Calculated properties

triclinic PdVF$_6$ [#2], evaluated at temperature T = 300 K by r2SCAN+U => 50% thermal conductivity accumulation frequency 47 1/cm, 90% thermal conductivity accumulation frequency 123 1/cm
CsGaHP3O10 [C2] by r2SCAN (remark: has imaginary modes; without LO-TO splitting) => ω$_{max}$(Γ) 1346 1/cm
orthorhombic MgNi$_2$P [#62] by r2SCAN => average on-site harmonic force constant for magnesium 90 N/m, average on-site harmonic force constant for nickel 134 N/m, average on-site harmonic force constant for phosphorus 213 N/m
monoclinic MgCdSe$_2$ [#8] by r2SCAN (remark: signs depend on the cell's orientation) => SHG coefficient d$_{31}$ -7.72 pm/V, SHG coefficient d$_{11}$ -5.37 pm/V, SHG coefficient d$_{12}$ 5.30 pm/V, SHG coefficient d$_{33}$ 4.84 pm/V, SHG coefficient d$_{32}$ 2.97 pm/V, SHG coefficient d$_{13}$ -0.97 pm/V